Q: What does r2SCAN+rVV10 give for the reaction Te-O + NH3 → Te-NH2 + H-O of one molecule with one Te-O bond in amorphous TeO2 (at one 2.03 Å bond picked as typical, with the attacked Te bonded to 4 O, and the leaving O to 2 Te at an angle of 123° to the bond) (remark: a learned potential made the glass; other bonds change too; the attacked bond doesn't fully break; the search may have missed a lower form)?
A: The ΔZPE of reaction (vs. free molecule + bare glass) is 0.10 eV.

Q: What does rev-vdW-DF2 give for solid Ba(C11H21N2)2 (C11H21N2 has SMILES CC(=CC(C)=NC(C)C)[N-]C(C)C) (molecular crystal, space group C2/c, 2 formula units per primitive cell, hypothetical packing copied from the Sr analogue) (remark: this method missed its lab check on differences between like compounds)?
A: The ZPE(gas) − ZPE(crystal) is -2.9 kJ mol⁻¹.

Task: estimate the HSE result for a near-interface V_As in a pseudomorphic Al0.25Ga0.75As/GaAs(001) heterostructure (0.7 Å into the GaAs from interface 1, at a site bonded to 4 Ga) (remark: one site in one model; a metastable level; this method missed its lab check).
Answer: ET,vert(+3→+2) − EV(GaAs) 0.40 eV, relaxation energy after the vertical transition from charge +3 to +2 0.32 eV and configuration coordinate displacement ΔQ for the +3/+2 transition 5.2 amu^½ Å

Task: estimate the r2SCAN+rVV10 result for zinc and silicon co-doped Al0.67Sc0.33N, rocksalt phase, at 4.17% and 4.17% of the cation sites, respectively (stress-free, one quasi-random Al28Sc16Si2Zn2N48 cell).
Answer: effective CN of Al 5.8, average bond length of Al 2.064 Å, effective CN of Sc 5.9, average bond length of Sc 2.163 Å, effective CN of Zn 5.8 and average bond length of Zn 2.173 Å

Q: What does HSE06 (partly with r2SCAN force constants) + T-matrix and Boltzmann transport give for a magnesium dopant on a zinc site in ZnTe (neutral, 1e20 defects/cm³) (remark: the same calculation in r2SCAN missed its lab check; the change in the bonds probably reaches beyond the atoms calculated)?
A: The lattice thermal conductivity κL at 200 K is 24.7 W/(m·K), the lattice thermal conductivity κL at 400 K is 11.6 W/(m·K) and the lattice thermal conductivity κL at 600 K is 7.09 W/(m·K).

Task: estimate the optB88-vdW//rev-vdW-DF2 result for the reaction Mo(N(CH3)2)2N* → Mo(N(CH3)2)2* + N* on Mo/N-terminated β-Mo2N(001) (remark: the same calculation in rev-vdW-DF2 missed its lab check).
Answer: Ea from the adsorbed reactant 1.43 eV

Task: estimate the r2SCAN on HSE06 geometries result for N on O's site next to N on O's site in theta-Al2O3 [C2/m] (charge +1, spin 1/2, on the O site with 3 Al at a mean 1.79 Å and the O site with 3 Al at a mean 1.79 Å, about C2h symmetry, nucleus: Al with 5 O at 1.85 to 2.00 Å and 1 N at 2.04 Å, 2.04 Å from the atom with the most spin, mean of 2 alike) (remark: this charge is never the stable one; the isotropic part lacks core polarization).
Answer: ²⁷Al isotropic hyperfine coupling constant -13.1 MHz and ²⁷Al anisotropic hyperfine constant b (A∥ = a + 2b) 0.41 MHz

Task: estimate the one-shot HSE06 on r2SCAN+rVV10 orbitals and geometries result for a free-standing TiO2(110) thin film (rutile, P42/mnm, 6 cation layers) (2×1 cell, bare, doped with 1 Al for Ti and 1 F for O per 38 Å² cell, dopants in the second cation layer) (remark: not checked against measurements; the k-mesh can miss a band edge).
Answer: ionization potential (IP) at the face nearest the dopants 8.16 eV and ionisation energy of the far face 8.26 eV

Q: What does optB86b-vdW on r2SCAN geometries give for vacancy-mediated migration of zirconium in NbC [No. 225] (on Nb's site, paired with a vacancy of Nb) (remark: the same calculation in r2SCAN missed its lab check)?
A: The activation energy of diffusion at a fixed vacancy concentration is 5.16 eV.

Task: estimate the harmonic transition-state theory on r2SCAN+rVV10//rev-vdW-DF2 result for SiH3Cl* dissociation into SiH2Cl* and H* on Si-terminated TaSi2(10-12) with 6.5 preadsorbed I atoms per nm² (1.53 nm² cell) (remark: the same calculation in rev-vdW-DF2 missed its lab check on clean surfaces' barriers; the barrier may be far too high, as the path may not begin at the reactant's lowest pose; the surface itself rearranges; the layer rearranges into a higher form than its reference, and a lower one may exist; the search may have missed a lower arrangement of the layer; getting through the layer probably has a higher barrier).
Answer: decadic logarithm of the reactive sticking coefficient at 300 °C in the absence of blocking by the layer -10.4

Q: What does r²SCAN give for N_As at the As core of the 30° Shockley partial dislocation in GaAs [No. 216] (Burgers vector 1/6⟨112⟩, line along ⟨110⟩, glide plane (111), core structure: glide set, with its core atoms paired along the line, one defect per 16.0 Å of line) (remark: this method missed its lab check in Si; includes the potential of a charged line, which depends on the cell)?
A: The dislocation binding energy with the Fermi level at the middle of the band gap, positive if attractive, defect charge 0 in the bulk and -2 at the dislocation core is 0.76 eV.

Q: What does r²SCAN give for Y_Ni substitutional defect in amorphous Ni50Ta50 (mean over sites) (remark: not checked against measurements; a learned potential made the glass; only 1 site gave a value; sites were chosen for an easy hop of the host's atom)?
A: The migration energy for exchange with a neighbouring Ni vacancy is 0.27 eV.

Task: estimate the DD-PBE0 on HSE06 geometries result for a scandium dopant on an yttrium site in C-type Y2O3 (charge +1, spin 1/2, on the Y site with 6 O at a mean 2.28 Å, about C1 symmetry, nucleus: Y with 6 O at 2.22 to 2.34 Å, 2.34 Å from the atom with the most spin) (remark: the isotropic part lacks core polarization).
Answer: ⁸⁹Y isotropic hyperfine coupling constant 7.27 MHz and axial component b of the ⁸⁹Y hyperfine tensor (where A∥ = a + 2b) -0.21 MHz

Q: What does DLPNO-CCSD(T)/CBS//B3LYP-D4 plus ωB97M-V/SMD solvation give for the aq. reaction producing Ge(OH)3(ONH2) + SiH4 from NH2OH + Ge(OH)3(SiH3) (undissociated molecules at 1 mol/L in pure water, no explicit solvent) (remark: checked against only a few measurements)?
A: The ΔG at 25 °C is -15.4 kJ mol⁻¹.

Task: estimate the transition-state theory on ωB97M-V//r2SCAN+rVV10 result for the reaction O-Ni(iPr-amd)* + H2S → O-Ni(SH)* + HiPr-amd (co-reactant's ligand exchange; following O-H* + Ni(iPr-amd)2 → O-Ni(iPr-amd)* + HiPr-amd; the grafted Ni is bonded to one O and one OH of the surface; iPr-amd = N,N'-diisopropylacetamidinato) on α-cristobalite SiO2(101) with 4.9 single Si-OH groups per nm² (1.63 nm² cell) (remark: r2SCAN+rVV10 missed its lab check on barriers; a lower path may exist; a spin crossing wasn't calculated; the reference surface isn't in its lowest form; the reference surface relaxed to a lower form).
Answer: lg(r/s⁻¹) per free surface site, gas → TS, 1 Torr, 100 °C -6.2, lg(r/s⁻¹) per free surface site, gas → TS, 1 Torr, 200 °C -4.6, lg(r/s⁻¹) per free surface site, gas → TS, 1 Torr, 300 °C -3.6, lg(r/s⁻¹) per free surface site, gas → TS, 1 Torr, 400 °C -2.8, log₁₀ of the first-order rate constant for reaction from the adsorbed state, in s⁻¹, at 100 °C 1.3 and log₁₀ of the first-order rate constant for reaction from the adsorbed state, in s⁻¹, at 200 °C 3.7

Q: What does r2SCAN+rVV10 give for the etch step *Al + *OH + HCl(g) + H2O(g) → *Al-Cl + H2O(g) + H2O(g) (HCl turning OH into H2O, with H2O as the proton's relay) on AlN(10-10) passivated with a single OH on every outermost Al and a single H on every outermost N (0.93 nm² cell) (remark: the surface is metastable, as it has a lower form)?
A: The zero-point energy correction to the co-adsorption energy of the two reactant molecules is 0.16 eV and the zero-point energy correction to the reaction energy from separated reactants to separated products is 0.05 eV.

Task: estimate the RPBE//r2SCAN+rVV10 result for the reaction Pb* + 2 F* + 2 HI(g) → Pb vacancy + PbI2(g) + 2 HF(g) at a top Pb atom (originally bonded to 7 F) on PbF2(111) in the β phase (1.35 nm² cell) (remark: r2SCAN+rVV10 missed its lab check on which materials etch; may include a rearrangement of the surface; the vacancy's form may be peculiar to r2SCAN+rVV10).
Answer: overall reaction energy, normalized per atom removed 1.64 eV

Q: What does rev-vdW-DF2 give for monolayer ZrSe2 supported by a polar CuBiP2Se6 monolayer (√3×√3 on 1×1 cells, rotated by 30°, the polar layer strained to fit, the polar layer's dipole towards ZrSe2, which lies on its side with the Cu) (remark: not checked against measurements)?
A: The absolute VBM position (referenced to the vacuum above) is -5.746 eV and the energy of the conduction band bottom with the top-side vacuum level set to zero is -5.354 eV.

Q: What does r2SCAN on HSE06 geometries give for an aluminum dopant on a lanthanum site adjacent to an yttrium dopant on a lanthanum site in A-type La2O3 (charge +1, spin 1/2, about C1 symmetry, nucleus: Y with 7 O at 2.25 to 2.61 Å, part of the defect, 2.47 Å from the atom with the most spin) (remark: a lower, rearranged state exists; the isotropic part lacks core polarization)?
A: The ⁸⁹Y isotropic hyperfine coupling constant is 6.58 MHz and the axial component b of the ⁸⁹Y hyperfine tensor (where A∥ = a + 2b) is 0.20 MHz.

Task: estimate the PBE0-D3(BJ)//ωB97X-D3(BJ) result for the gas-phase dissociative ionization e⁻ + SeMe(NEt2) → SeMe + NEt2⁺ (rearranged) + 2 e⁻ (remark: not checked against measurements).
Answer: thermochemical threshold Eth(0 K) 7.08 eV

Task: estimate the r²SCAN result for a germanium dangling bond back-bonded to three O atoms with an H atom added, near the interface of GeO2 on germanium(111) (5.9 Å into the amorphous GeO2 from interface 2) (remark: one site in one model; this method missed its lab check).
Answer: bond length Ge-H (q = 0) 1.506 Å, harmonic Ge-H stretch frequency at charge 0 2245 cm-1, anharmonic Ge–H stretch-mode frequency at charge state 0 2182 cm-1, Ge-D stretch frequency in the harmonic approximation, charge state 0 1599 cm-1 and ν_anh(Ge-D), charge 0 1567 cm-1

Q: What does PBE0-D3(BJ)//ωB97X-D3(BJ) give for the gas-phase dissociative ionization e⁻ + W(CO)4(py) → W(CO)3(py) + CO⁺ + 2 e⁻ (py: pyridine) (remark: not checked against measurements)?
A: The thermochemical threshold Eth(0 K) is 15.93 eV.

Q: What does r2SCAN-D4//ωB97X-D3(BJ) (ωB97X-V for some structures) give for the product complex of the gas-phase abstraction Ru(chd)(CO)3 + O → Ru(cyclo[CH2CHCHCHCHCH])(CO)3 + OH (triplet; chd: 1,3-cyclohexadiene) (remark: not checked against measurements)?
A: The H_rel (298 K, separated reactants as zero) is -270.2 kJ mol⁻¹.

Task: estimate the CCSD(T)//ωB97X-D3(BJ) result for the gas-phase ion-pair formation e⁻ + Mo(NtBu)Cl → Mo(NtBu)⁺ + Cl⁻ + e⁻ (remark: not checked against measurements; some of this molecule's thresholds have a large triples correction).
Answer: thermochemical threshold Eth(0 K) 7.47 eV